Calculated properties

## α-cristobalite SiO2(101) with 4.9 single silanols per nm², reaction O-AsCl2* + H2O → O-AsCl(OH)* + HCl (co-reactant's ligand exchange; following O-H* + AsCl3 → O-AsCl2* + HCl; the grafted As is bonded to one O of the surface), 1.63 nm² cell
HSE06-D3(BJ)//r²SCAN+rVV10 results
remark: not checked against measurements
adsorption energy before reaction (negative if bound): -0.77 eV
reaction energy (from the separated reactants to the separated products): 0.31 eV
reaction energy (from the separated reactants to the separated products, at the best site found): 0.04 eV
reaction energy (from the separated reactants to the adsorbed products, before desorption): -0.10 eV
desorption energy of the gaseous product: 0.41 eV